*CH<sub>3</sub>OH → *CH<sub>3</sub>O + *H on Ru(0001) predosed with chlorine to 5.9 atoms nm⁻², surface cell area 1.02 nm² by r²SCAN+rVV10//rev-vdW-DF2 (remark: not checked against measurements) -> reaction energy (each species adsorbed separately) 0.03 eV
reaction TiCpCl3* → TiCpCl2* + Cl* on Al-terminated Al3Ti(110) precovered with 5.0 C2H5 per nm², surface cell area 1.4 nm² by harmonic transition-state theory on optB88-vdW//rev-vdW-DF2 (remark: the same calculation in rev-vdW-DF2 missed its lab check on clean surfaces' barriers; the program warned about an electronic state; the layer rearranges into a higher form than its reference, and a lower one may exist; may be too fast, as any rise to the separated fragments isn't counted) -> log10 of the forward rate constant in s⁻¹ (200 °C) 6.4, log10 of the forward rate constant in s⁻¹ (300 °C) 7.6, log10 of the forward rate constant in s⁻¹ (400 °C) 8.4, log10 of the reaction probability per collision from the gas (300 °C, if the layer doesn't block it) -4.5
amorphous SiO2 with 4.1 OH per nm², reaction O-H* + O-SiHMe(OEt)* → (O)2SiHMe* + EtOH (later ligand exchange; following O-H* + SiHMe(OEt)2 → O-SiHMe(OEt)* + EtOH; the grafted Si is bonded to one O of the surface), 1.45 nm² cell by transition-state theory on r²SCAN+rVV10 (remark: this method missed its lab check on barriers; one patch of a glass that a learned potential made; the reference surface relaxed to a lower form) -> log10 of the rate constant of crossing the barrier in s⁻¹ (100 °C) -5.8, log10 of the rate constant of crossing the barrier in s⁻¹ (200 °C) -2.1, log10 of the rate constant of crossing the barrier in s⁻¹ (300 °C) 0.3, log10 of the rate constant of crossing the barrier in s⁻¹ (400 °C) 2.0
low-density non-crystalline InGaZnO<sub>4</sub> (mass density 5.53 g/cm³), O atom (bonded to 1 In, 1 Ga and 1 Zn; 3.95 Å from the defect) at an O vacancy with one H 3.2 Å away (charge -1; as H on metal; the missing O was bonded to 3 In and 1 Ga; the metals nearest to the vacant site are Zn at 1.4 Å, In at 1.8 Å, In at 2.3 Å, Ga at 3.0 Å and Ga at 3.5 Å) by r²SCAN (remark: such values missed their lab check; a learned potential made the glass; metals trap two of the electrons, and in HSE06 such forms are almost never as stable as charge +1; includes a lasting rearrangement of the glass) -> quadrupole coupling C_Q of ¹⁷O 4.69 MHz, field-gradient asymmetry η 0.05